First-principles data

Compound  Symmetry  Theory  Remark  E_f [eV per atom]
Sc2Hf2O7  Fd-3m  r2SCAN meta-GGA  doubtful  -3.70